{"formula": "tetragonal BaCaMo₂O₈", "sg": "I4̄", "xc": "HSE06", "excess enthalpy over a mechanical mixture of I41/a BaMoO₄ and I41/a CaMoO₄ [meV atom⁻¹]": 31.34}
{"formula": "tetragonal CaLa₂Cd₃", "sg": "P4/mmm", "xc": "r²SCAN", "theoretical electronic band gap [eV]": 0.0}
{"formula": "GaAl2P3", "sg": "I-4m2", "case": "-1% biaxial strain in the (001) plane", "xc": "PBEsol", "volume per atom [A^3/atom]": 20}
{"formula": "orthorhombic NaCd₂InSe₂S₂", "sg": "Fmm2", "xc": "PET-MAD-S 1.6 (machine-learned potential)", "bulk modulus [GPa]": 43}
{"formula": "tetragonal LiSc₂AuO₂Te₂", "sg": "P4̄m2", "xc": "MACE-MPA-0 (machine-learned potential)", "formation enthalpy [eV atom⁻¹]": -1.9}
{"formula": "orthorhombic ZrNb₃Ti₄Ge₄", "sg": "Amm2", "xc": "PET-OMat-S (machine-learned potential)", "formation enthalpy [eV atom⁻¹]": -0.6}
{"formula": "tetragonal HfTi₃Mo₂Pt₂", "sg": "I4mm", "case": "-1.2% isotropic strain within the (110) plane", "xc": "r²SCAN", "volume per atom [A^3/atom]": 16}
{"formula": "HfNi2B2", "sg": "I4/mmm", "xc": "SevenNet-l3i5 (machine-learned potential)", "lowest optical-branch frequency at the BZ center (negative for an imaginary mode) [cm^-1]": 144.2}
{"formula": "tetragonal Sc₂MnFeAu₈", "sg": "I4/mmm", "xc": "PBEsol+DMFT", "theoretical electronic band gap [eV]": 0.0}
{"formula": "Pt6AgSb", "sg": "Fm-3m", "case": "on the lattice of Pt6CuSb", "xc": "SG4", "theoretical electronic band gap [eV]": 0.0}
{"formula": "trigonal NaRbTeSe", "sg": "P3m1", "xc": "MGGAC", "effective mass of electrons [m_0]": 0.23}
{"formula": "PbGaAlO4", "sg": "P4/nbm", "xc": "mTASK", "orientationally averaged effective hole mass (harmonic average) [m_0]": 0.898}
{"formula": "rhombohedral KNa₄Br₅", "sg": "R3̄m", "xc": "PBEsol", "orientationally averaged effective hole mass (harmonic average) [m_0]": 1.428, "arithmetic mean of the Voigt and Reuss shear moduli [GPa]": 11.03, "isotropic Young's modulus in the Voigt–Reuss–Hill (VRH) scheme [GPa]": 27.95, "elastic stiffness constant C11 [GPa]": 33.11, "elastic stiffness constant C12 [GPa]": 11.80}
{"formula": "monoclinic MgPb₂SnS₄", "sg": "P2/m", "xc": "r²SCAN", "volume per atom [A^3/atom]": 24}
{"formula": "rhombohedral MgY₂GeO₆", "sg": "R3̄", "xc": "PET-OMat-S (machine-learned potential)", "lowest optical-branch frequency at the BZ center (negative for an imaginary mode) [cm^-1]": 102.3}
{"formula": "tetragonal TiAu₄", "sg": "I4/m", "case": "+1.5% uniaxial deformation along [100], cell otherwise fixed", "xc": "LDA", "electronic density of states near the Fermi level (within about 0.2 eV) [states/eV per atom]": 0.693}
{"formula": "tetragonal LaAgGa₂Al", "sg": "I4̄m2", "xc": "HSE06", "formation enthalpy [eV atom⁻¹]": -0.6}
{"formula": "cubic Ba₂NiTeO₆", "sg": "Fm3̄m", "xc": "HSE06", "remark": "not the ground state", "net magnetic moment μ [Bohr magnetons per atom]": 0.2}
{"formula": "YAgSSe", "sg": "Cmm2", "case": "+1.5% uniaxial strain along [010]", "xc": "r2SCAN+D3(BJ)-ATM", "remark": "doubtful", "one-third of the trace of the high-frequency dielectric tensor": 7.537, "polarization-averaged long-wavelength refractive index": 2.745}
{"formula": "HfTiB4", "sg": "P6/mmm", "xc": "PBEsol", "formation enthalpy [eV atom⁻¹]": -1.1}
{"formula": "rhombohedral Sb₂Se₂Te", "sg": "R3̄m", "case": "strained +3% in shear between [112̄0] and [0001]", "xc": "r2SCAN+D3(BJ)", "remark": "without LO-TO splitting", "maximum zone-center phonon frequency (no LO-TO splitting) [cm^-1]": 197}
{"formula": "cubic MnIrCo₄", "sg": "F4̄3m", "xc": "r²SCAN", "ρ_calc [g cm⁻³]": 11.11, "average nearest-neighbor distance ⟨dNN⟩ [Å]": 2.454, "unit-cell parameter a [Å]": 6.609, "average Mn-site bond length (16 nearest neighbors) [Å]": 2.768}
{"formula": "trigonal MgCd₅Se₄Te₂", "sg": "P3m1", "xc": "PET-OMat-S (machine-learned potential)", "lowest optical-branch frequency at the BZ center (negative for an imaginary mode) [cm^-1]": 18.63}
{"formula": "cotunnite-type magnesium hydride", "xc": "LDA", "energy relative to the rutile phase [meV atom⁻¹]": 47.63}